[r2SCAN] Cu2MnSiS3Se (#8), at p = 5 GPa: volume = 18 Å^3/atom
[PBEsol] ScAuLiAl (#216): effective mass of electrons = 0.83 m0